Computed values

## ZrAgIn (P63/mmc)
HSE12s results
lowest ω<sub>opt</sub>(Γ) (< 0 if imaginary): 60.37 cm⁻¹